With MACE-MPA-0+D3(BJ) (machine-learned potential), we obtain for CuAgAl2C2O2Cl8 [No. 1] a volume of 25.0 Å³/atom.
Calculations on InSe [Pnnm] with PET-OMAD-S (machine-learned potential) (remark: doubtful: it relaxed to a cell whose proportions differ from the given one's by over 8%) yield a volume of 25.6 Å³/atom.
With r²SCAN+rVV10, we obtain for W2CoPt [No. 25] a volume of 14.0 Å³/atom.
Calculations on HfTiNbSn [P4mm] with DFT-r2SCAN yield a volume of 19.5 Å³/atom.
Calculations on ScRuCo2C [P4/mmm] (+2% biaxial strain in the (001) plane) with optB88-vdW yield a volume of 12.3 Å³/atom.
Calculations on AgCd2GaO4 [No. 121] with DFT-r2SCAN yield a calculated band gap of 0.00 eV.
With DFT-r2SCAN, we obtain for Ti4CuAl5 [No. 187] a resistivity from phonons at 300 K (in the basal plane) of 31.73 μΩ cm, a resistivity from phonons at 300 K (along c) of 191.7 μΩ cm, an electron-phonon coupling constant λ of 0.775 and an electrons' mean free path at 300 K of 3.337 nm.
With SevenNet-l3i5 (machine-learned potential), we obtain for PtAg2Cu3 [P2/m] a formation energy of 0.01 eV/atom.
With PET-OMAD-S (machine-learned potential), we obtain for GeSi2 [No. 119] (+1.2% uniaxial strain along [001]) a volume of 20.9 Å³/atom.
Calculations on PtSe2 [C2/m] with rev-vdW-DF2 yield a density of states within about 0.4 eV of the Fermi level of 0.228 states/eV per atom.
With DFT-r2SCAN, we obtain for Cd2Hg2ZnSe5 [No. 160] (+1.2% biaxial strain in the (10-10) plane) an energy relative to the unstrained cell of 1.835 meV/atom and a mean in-plane stress, positive in tension of 0.879 GPa.
With DFT-HSE06, we obtain for BaAuO2 [No. 194] (+3.38% shear strain between [0001] and [11-20]) (remark: doubtful: the cell isn't fully relaxed) a density of states within about 0.2 eV of the Fermi level of 0.900 states/eV per atom, an energy relative to the unstrained cell of -12.06 meV/atom and a shear stress of 0.241 GPa.
Calculations on Mo4Se3 [No. 166] (on the lattice of Bi4Se3) with r²SCAN+rVV10 yield a magnetic moment of 0.86 μB/atom.
With PET-OMAD-S (machine-learned potential), we obtain for Ir2Pt [No. 139] a volume of 14.4 Å³/atom.
With DFT-HSE06, we obtain for LaPd4Cu [No. 65] a calculated band gap of 0.00 eV.
With GAM, we obtain for Al5P2Sb3 [R3m] an electron effective mass of 0.16 m_e.